Computed values

compound, theory, adsorbate Mo–O bond length [Å]
MoOCl₄(ads) on hex. MoSi₂(101̄1) (Si-term.), rev-vdW-DF2, 2.05